Relaxed structures from a DFT study of these cases:
- H2 adsorbed on a full inhibitor layer of pyridine (bound by pyridine → C5H4N* + ½ H2; 5.2 per nm²) on bare cubic TaN(100), distorted
- the reaction C5H4N* + H2 → pyridine + H* at a full inhibitor layer of pyridine (bound by pyridine → C5H4N* + ½ H2; 5.2 per nm²) on bare cubic TaN(100), distorted

They can include metastable forms and reference structures, such as a clean host or a free molecule. Learned potentials proposed many of the starting structures, and made any amorphous part.

A slab (C40H34N56Ta48), relaxed in r2SCAN+rVV10 with the first 32 atoms held:
178
Lattice="12.4087 0 0 0 12.4087 0 0 0 25" pbc="T T F"
N 0 0 6
N 3.102 0 6
N 6.204 0 6
N 9.306 0 6
Ta 1.551 1.551 6
Ta 4.653 1.551 6
Ta 7.755 1.551 6
Ta 10.858 1.551 6
N 0 3.102 6
N 3.102 3.102 6
N 6.204 3.102 6
N 9.306 3.102 6
Ta 1.551 4.653 6
Ta 4.653 4.653 6
Ta 7.755 4.653 6
Ta 10.858 4.653 6
N 0 6.204 6
N 3.102 6.204 6
N 6.204 6.204 6
N 9.306 6.204 6
Ta 1.551 7.755 6
Ta 4.653 7.755 6
Ta 7.755 7.755 6
Ta 10.858 7.755 6
N 0 9.306 6
N 3.102 9.306 6
N 6.204 9.306 6
N 9.306 9.306 6
Ta 1.551 10.858 6
Ta 4.653 10.858 6
Ta 7.755 10.858 6
Ta 10.858 10.858 6
N 4.656 7.571 8.049
N 4.65 1.362 8.074
N 10.878 1.373 8.091
N 1.564 1.733 8.095
N 7.733 1.706 8.094
Ta 9.485 3.091 8.097
N 1.547 4.471 8.059
N 7.728 4.474 8.087
N 4.642 4.833 8.077
N 10.877 4.817 8.095
Ta 9.104 6.189 8.099
N 10.877 7.573 8.089
N 1.561 7.935 8.095
N 7.739 7.921 8.092
Ta 9.501 9.295 8.094
N 1.551 10.672 8.062
N 7.734 10.677 8.089
N 4.64 11.037 8.102
N 10.884 11.019 8.09
Ta 9.118 12.395 8.095
Ta 2.926 0.001 8.162
Ta 3.274 3.098 8.16
Ta 2.931 6.208 8.154
Ta 3.277 9.297 8.163
Ta 0.169 0.008 8.263
Ta 6.036 3.106 8.254
Ta 12.288 3.092 8.294
Ta 0.169 6.215 8.276
Ta 6.327 6.2 8.262
Ta 6.037 9.307 8.265
Ta 12.291 9.296 8.286
Ta 6.321 12.399 8.306
N 9.34 0.018 10.2
N 9.28 3.117 10.208
N 9.349 6.218 10.199
N 9.276 9.324 10.198
N 3.159 0.034 10.317
Ta 7.705 1.511 10.329
Ta 10.816 1.612 10.303
Ta 4.67 1.665 10.333
N 3.051 3.131 10.313
Ta 10.921 4.625 10.28
Ta 1.556 4.745 10.311
N 3.169 6.237 10.307
Ta 7.71 7.724 10.325
Ta 10.817 7.807 10.297
N 3.046 9.341 10.313
Ta 10.911 10.836 10.319
Ta 1.534 10.945 10.316
Ta 7.79 10.904 10.299
Ta 1.433 1.461 10.427
Ta 4.787 4.6 10.39
Ta 7.817 4.69 10.366
Ta 1.443 7.667 10.433
Ta 4.661 7.853 10.372
Ta 4.773 10.791 10.36
N 6.332 3.099 10.459
N 12.291 6.199 10.494
N 6.327 9.304 10.476
N 12.283 12.406 10.479
N 6.165 0.008 10.648
N 0.047 3.102 10.634
N 6.18 6.209 10.61
N 0.04 9.301 10.629
N 10.164 4.689 12.322
C 8.548 1.573 12.364
N 9.93 1.641 12.365
N 4.579 2.42 12.411
C 8.785 4.724 12.399
N 1.686 5.411 12.385
C 8.56 7.781 12.359
N 9.942 7.819 12.356
C 4.566 8.629 12.431
N 8.681 10.91 12.36
C 10.063 10.902 12.353
N 1.623 11.617 12.39
C 1.473 0.585 12.507
C 4.785 3.791 12.459
C 1.512 6.782 12.513
N 4.721 10.007 12.462
H 2.118 3.586 13.216
H 11.997 4.769 13.25
H 1.998 9.79 13.237
H 4.046 0.701 13.389
H 11.661 1.844 13.444
C 1.886 4.618 13.447
C 10.932 4.793 13.418
H 11.684 7.98 13.424
H 6.948 10.991 13.448
C 4.353 1.726 13.532
C 10.585 1.788 13.521
C 10.609 7.945 13.509
C 1.785 10.828 13.459
C 8.024 11.005 13.518
H 6.801 1.621 13.583
C 7.882 1.66 13.582
H 4.162 6.915 13.622
H 6.819 7.865 13.583
C 7.902 7.883 13.58
C 4.381 7.972 13.648
C 4.816 10.637 13.642
C 10.723 11.04 13.571
H 11.804 11.062 13.571
H 5.004 11.699 13.596
C 4.947 4.355 13.726
C 8.242 4.83 13.678
C 1.373 1.071 13.816
H 7.168 4.844 13.775
H 5.173 5.41 13.79
C 1.41 7.255 13.826
H 1.227 2.132 13.973
H 1.239 8.31 13.995
C 9.952 1.867 14.744
C 10.41 4.926 14.682
C 1.794 5.076 14.746
C 9.983 8.041 14.733
C 8.65 11.121 14.741
C 8.566 1.812 14.777
C 4.472 2.271 14.797
C 9.026 4.935 14.813
C 8.596 8.011 14.771
C 10.036 11.158 14.766
C 1.699 11.3 14.755
C 1.452 0.249 14.933
C 4.833 3.611 14.893
C 1.511 6.426 14.935
C 4.461 8.63 14.868
C 4.725 9.996 14.862
H 11.076 5.021 15.53
H 10.545 1.999 15.64
H 1.944 4.391 15.572
H 10.582 8.149 15.629
H 1.827 10.619 15.586
H 8.051 11.202 15.639
H 4.288 1.653 15.667
H 8.027 1.885 15.716
H 8.062 8.096 15.712
H 10.575 11.274 15.701
H 8.562 5.037 15.789
H 4.33 8.088 15.799
H 4.827 10.57 15.775
H 1.353 0.668 15.929
H 4.987 4.077 15.861
H 1.399 6.834 15.934
H 3.603 5.89 17.12
H 3.867 6.02 17.802

A slab (C40H32N56Ta48), relaxed in r2SCAN+rVV10 with the first 32 atoms held:
176
Lattice="12.4087 0 0 0 12.4087 0 0 0 25" pbc="T T F"
N 0 0 6
N 3.102 0 6
N 6.204 0 6
N 9.306 0 6
Ta 1.551 1.551 6
Ta 4.653 1.551 6
Ta 7.755 1.551 6
Ta 10.858 1.551 6
N 0 3.102 6
N 3.102 3.102 6
N 6.204 3.102 6
N 9.306 3.102 6
Ta 1.551 4.653 6
Ta 4.653 4.653 6
Ta 7.755 4.653 6
Ta 10.858 4.653 6
N 0 6.204 6
N 3.102 6.204 6
N 6.204 6.204 6
N 9.306 6.204 6
Ta 1.551 7.755 6
Ta 4.653 7.755 6
Ta 7.755 7.755 6
Ta 10.858 7.755 6
N 0 9.306 6
N 3.102 9.306 6
N 6.204 9.306 6
N 9.306 9.306 6
Ta 1.551 10.858 6
Ta 4.653 10.858 6
Ta 7.755 10.858 6
Ta 10.858 10.858 6
N 4.654 7.57 8.048
N 4.648 1.362 8.073
N 10.878 1.375 8.092
N 1.563 1.735 8.096
N 7.728 1.704 8.092
Ta 9.48 3.09 8.097
N 1.544 4.469 8.058
N 7.727 4.476 8.09
N 4.64 4.836 8.078
N 10.875 4.815 8.093
Ta 9.103 6.192 8.097
N 10.873 7.578 8.091
N 1.56 7.937 8.096
N 7.736 7.922 8.091
Ta 9.496 9.301 8.094
N 1.549 10.671 8.06
N 7.732 10.683 8.091
N 4.64 11.039 8.103
N 10.885 11.019 8.088
Ta 9.12 12.398 8.095
Ta 2.923 0 8.162
Ta 3.274 3.099 8.16
Ta 2.927 6.207 8.154
Ta 3.277 9.299 8.163
Ta 0.169 0.007 8.26
Ta 6.033 3.106 8.251
Ta 12.286 3.093 8.299
Ta 0.166 6.215 8.271
Ta 6.325 6.201 8.268
Ta 6.036 9.308 8.262
Ta 12.29 9.297 8.292
Ta 6.317 12.4 8.314
N 9.339 0.016 10.201
N 9.275 3.117 10.207
N 9.347 6.217 10.197
N 9.272 9.322 10.198
N 3.155 0.036 10.317
Ta 7.708 1.508 10.329
Ta 10.818 1.612 10.305
Ta 4.665 1.666 10.333
N 3.049 3.134 10.313
Ta 10.912 4.621 10.279
Ta 1.554 4.748 10.309
N 3.164 6.24 10.306
Ta 7.712 7.719 10.324
Ta 10.821 7.807 10.299
N 3.045 9.343 10.312
Ta 10.904 10.833 10.319
Ta 1.534 10.947 10.315
Ta 7.782 10.904 10.301
Ta 1.429 1.468 10.425
Ta 4.784 4.606 10.389
Ta 7.805 4.691 10.367
Ta 1.438 7.675 10.43
Ta 4.657 7.854 10.371
Ta 4.771 10.797 10.361
N 6.328 3.098 10.455
N 12.288 6.198 10.488
N 6.324 9.303 10.473
N 12.282 12.405 10.474
N 0.043 3.106 10.638
N 6.175 6.214 10.615
N 0.037 9.306 10.636
N 6.162 0.012 10.654
N 10.156 4.689 12.321
C 8.548 1.568 12.365
N 9.93 1.642 12.367
N 4.579 2.426 12.412
C 8.778 4.722 12.4
N 1.681 5.417 12.383
C 8.561 7.776 12.358
N 9.943 7.82 12.357
C 4.564 8.633 12.43
N 8.675 10.907 12.362
C 10.057 10.901 12.354
N 1.62 11.623 12.388
C 1.47 0.591 12.505
C 4.783 3.797 12.457
C 1.507 6.788 12.511
N 4.719 10.011 12.462
H 2.111 3.591 13.212
H 11.991 4.776 13.245
H 1.993 9.796 13.237
H 4.047 0.709 13.395
H 11.659 1.854 13.448
C 1.881 4.624 13.444
C 10.926 4.797 13.416
H 11.683 7.99 13.428
C 4.351 1.734 13.535
C 10.584 1.793 13.524
C 10.607 7.95 13.511
C 1.781 10.834 13.458
H 6.945 10.978 13.455
C 8.02 10.997 13.521
H 6.8 1.607 13.582
C 7.881 1.652 13.583
H 4.157 6.919 13.62
H 6.818 7.853 13.581
C 7.9 7.876 13.579
C 4.377 7.977 13.647
C 4.812 10.641 13.642
C 10.719 11.044 13.57
H 11.8 11.069 13.568
H 5 11.704 13.596
C 4.941 4.364 13.722
C 8.237 4.823 13.68
C 1.37 1.077 13.814
H 7.163 4.831 13.779
H 5.166 5.42 13.783
C 1.408 7.261 13.825
H 1.224 2.138 13.97
H 1.239 8.315 13.995
C 9.949 1.869 14.746
C 10.405 4.928 14.681
C 1.793 5.081 14.744
C 9.98 8.043 14.735
C 8.648 11.116 14.743
C 8.563 1.806 14.778
C 4.463 2.285 14.798
C 9.023 4.931 14.813
C 8.593 8.007 14.77
C 10.033 11.16 14.766
C 1.694 11.306 14.753
C 1.448 0.255 14.932
C 4.822 3.626 14.892
C 1.513 6.431 14.934
C 4.455 8.633 14.867
C 4.719 10 14.862
H 11.073 5.026 15.527
H 10.54 2.003 15.643
H 1.946 4.397 15.569
H 10.577 8.154 15.631
H 1.82 10.625 15.585
H 8.05 11.193 15.643
H 4.277 1.67 15.67
H 8.023 1.875 15.717
H 8.058 8.089 15.711
H 10.574 11.278 15.701
H 8.559 5.029 15.79
H 4.32 8.091 15.797
H 4.819 10.573 15.775
H 1.348 0.675 15.927
H 4.965 4.097 15.858
H 1.408 6.84 15.934
